| Formula | System | Theory | Remark | Result |
|---|---|---|---|---|
| amorphous InGaZnO4 (cooled at 3 K/ps) | Zn atom (bonded to 4 O; to 5 O without the defect; 3.81 Å from the defect) at an O vacancy holding one H (charge -1; as H on metal; the missing O was bonded to 2 In, 1 Ga and 1 Zn; nearest metals In at 1.3 Å, In at 2.1 Å, Ga at 2.3 Å, Zn at 2.7 Å and Ga at 3.4 Å) | LAK on r2SCAN geometries | such values missed their lab check; a learned potential made the glass; metals trap two of the electrons, and in HSE06 such forms are almost never as stable as charge +1 | quadrupole coupling C_Q of ⁶⁷Zn -23.7 MHz |
| a-In–Ga–Zn–O with cation ratio In:Ga:Zn = 2:1:3 | Zn atom (bonded to 3 O; to 4 O without the defect; 2.66 Å from the defect) at an O vacancy (charge 0; the missing O was bonded to 2 In, 1 Ga and 1 Zn; nearest metals Ga at 1.7 Å, In at 2.1 Å, In at 2.4 Å, Zn at 2.7 Å and Zn at 2.9 Å) | LAK on r2SCAN geometries | such values missed their lab check; a learned potential made the glass; it may ionize in a larger cell | quadrupole coupling C_Q of ⁶⁷Zn 57.1 MHz |
| amorphous In-Ga-Zn oxide (In:Ga:Zn = 1:3:6) | Zn atom (bonded to 4 O; 2.76 Å from the defect) at an O vacancy holding two H (charge 0; as two H on metals; the missing O was bonded to 1 Ga and 3 Zn; nearest metals Zn at 2.0 Å, Zn at 2.1 Å, Ga at 2.6 Å, Zn at 2.8 Å and Zn at 3.3 Å) | HSE06 on r2SCAN geometries | such values missed their lab check; a learned potential made the glass | quadrupole coupling C_Q of ⁶⁷Zn 20.3 MHz |
| In-Zn-O in the amorphous phase (In:Zn at. ratio 1:3) | Zn atom (bonded to 4 O at 1.89 to 2.06 Å), no defects, quench #1 | LAK on r2SCAN geometries | such values missed their lab check; a learned potential made the glass | quadrupole coupling C_Q of ⁶⁷Zn 34.8 MHz |
| a-In–Ga–Zn–O with cation ratio In:Ga:Zn = 1:2:1 | Zn atom (with a share of the trapped electrons; neighbours O at 1.96, 2.02 and 2.09 Å; nearest metal Zn at 2.55 Å; 1.59 Å from the defect) at an O vacancy (charge 0; the missing O was bonded to 1 Ga and 3 Zn; nearest metals Zn at 1.5 Å, Zn at 1.6 Å, Zn at 1.6 Å, Ga at 2.7 Å and In at 3.5 Å) | r²SCAN | such values missed their lab check; a learned potential made the glass | quadrupole coupling C_Q of ⁶⁷Zn 19.1 MHz; field-gradient asymmetry η 0.27 |
| Ga-Zn-O in the amorphous phase (Ga:Zn at. ratio 1:1) | Zn atom (bonded to 4 O; 3.29 Å from the defect) at an O vacancy (charge 0; the missing O was bonded to 2 Ga and 1 Zn; nearest metals Ga at 1.4 Å, Zn at 1.8 Å, Ga at 2.1 Å, Ga at 3.3 Å and Zn at 3.3 Å) | r²SCAN | such values missed their lab check; a learned potential made the glass | quadrupole coupling C_Q of ⁶⁷Zn 31.2 MHz; field-gradient asymmetry η 0.34 |
| a-In–Ga–Zn–O with cation ratio In:Ga:Zn = 3:1:2 | Zn atom (bonded to 4 O; 3.31 Å from the defect) at interstitial H (charge -1; as a hydroxyl; nearest metals Ga at 2.4 Å, In at 2.6 Å, In at 2.7 Å, Zn at 3.3 Å and In at 3.6 Å) | HSE06 on r2SCAN geometries | such values missed their lab check; a learned potential made the glass; it may ionize in a larger cell; metals trap two of the electrons, and in HSE06 such forms are almost never as stable as charge +1 | quadrupole coupling C_Q of ⁶⁷Zn -30.9 MHz |
| amorphous Ga-Zn oxide (Ga:Zn = 1:5) | Zn atom (bonded to 4 O; 3.70 Å from the defect) at interstitial H (charge -1; as a hydroxyl; nearest metals Zn at 2.3 Å, Zn at 2.4 Å, Ga at 2.5 Å, Zn at 2.5 Å and Zn at 2.6 Å) | HSE06 on r2SCAN geometries | such values missed their lab check; a learned potential made the glass; it may ionize in a larger cell; metals trap two of the electrons, and in HSE06 such forms are almost never as stable as charge +1; includes a lasting rearrangement of the glass | quadrupole coupling C_Q of ⁶⁷Zn -30.0 MHz |
| amorphous In-Ga-Zn oxide (In:Ga:Zn = 5:1:6) | Zn atom (bonded to 5 O at 1.94 to 2.33 Å), defect-free, quenched sample 1 | r2SCAN with semicore states | such values missed their lab check; a learned potential made the glass | quadrupole coupling C_Q of ⁶⁷Zn -20.3 MHz |
| In-Zn-O in the amorphous phase (In:Zn at. ratio 1:1) | Zn atom (bonded to 4 O; 3.99 Å from the defect) at interstitial H (charge -1; as a hydroxyl; nearest metals Zn at 2.4 Å, Zn at 2.6 Å, Zn at 2.7 Å, Zn at 2.7 Å and Zn at 2.9 Å) | HSE06 on r2SCAN geometries | such values missed their lab check; a learned potential made the glass; it may ionize in a larger cell; metals trap two of the electrons, and in HSE06 such forms are almost never as stable as charge +1; includes a lasting rearrangement of the glass | quadrupole coupling C_Q of ⁶⁷Zn 14.9 MHz |
| amorphous In-Ga-Zn oxide (In:Ga:Zn = 1:3:2) | Zn atom (bonded to 5 O; 3.66 Å from the defect) at an O vacancy (charge 0; the missing O was bonded to 3 Ga; nearest metals Ga at 1.4 Å, Ga at 1.6 Å, Ga at 3.3 Å, Zn at 3.3 Å and Zn at 3.3 Å) | r²SCAN | such values missed their lab check; a learned potential made the glass | quadrupole coupling C_Q of ⁶⁷Zn 14.5 MHz; field-gradient asymmetry η 0.24 |
| amorphous Ga-Zn oxide (Ga:Zn = 1:2) | Zn atom (bonded to 4 O; 2.98 Å from the defect) at an O vacancy holding one H (charge +1; as H on metal; the missing O was bonded to 4 Zn; nearest metals Zn at 1.8 Å, Zn at 2.0 Å, Zn at 2.5 Å, Zn at 3.0 Å and Ga at 3.0 Å) | LAK on r2SCAN geometries | such values missed their lab check; a learned potential made the glass | quadrupole coupling C_Q of ⁶⁷Zn 23.0 MHz |